Computed values

Task: estimate the r²SCAN result for RhIrCu (P63mc).
Answer: reflectivity at 450 nm 68 %, reflectivity at 550 nm 69 %, reflectivity at 633 nm 73 % and reflectivity at 650 nm 74 %